Simulation summary

hybrid DFT (HSE06) run on InMoF6 (space group Fm-3m, #225) finished: max. abs. magnetic moment per Mo atom (within atomic spheres) = 1.77 μB